Computed values

When a Ga atom (bonded to 4 O; 3.98 Å from the defect) at interstitial H (charge -1; as H on metal; nearest metals Ga at 1.7 Å, Zn at 1.8 Å, Zn at 2.6 Å, In at 3.0 Å and Ga at 3.1 Å) in a-InGaZnO4 (cooling rate 270 K/ps) is calculated with LAK on r²SCAN geometries (remark: such values missed their lab check; a learned potential made the glass; usually not the lowest form at this charge), the quadrupole coupling C_Q of ⁷¹Ga is 34.7 MHz.